Computed values

I-42d CdGeAs2(110) on P-3m1 La2O3(0001); r2SCAN+rVV10 with HSE06 band edges; valence offset (film less substrate): 2.59 eV; conduction offset (film less substrate): -2.23 eV
GaP1−xSbx (x = 0.1875)/Ge heterostructure on a (110) Ge substrate; HSE06 + spin-orbit coupling (remark: this method failed a lab check: barrier for electrons); electron barrier from the first layer into the second: -0.267 eV